{"compound": "TaS (tantalum monosulfide)", "space_group": "Pnma, no. 62", "system": "NM calculation", "method": "vdW-DF3-opt2", "volume [Å3/atom]": 15.6}
{"compound": "BeHfSe2", "space_group": "P63mc, no. 186", "method": "r2SCAN+rVV10", "volume [Å3/atom]": 18.2}
{"compound": "N5PSi2Zn", "space_group": "Cmc21, no. 36", "method": "HSEsol", "volume [Å3/atom]": 10.3}
{"compound": "La2Ni2Te", "space_group": "R-3m, no. 166", "method": "r2SCAN", "volume [Å3/atom]": 25.1}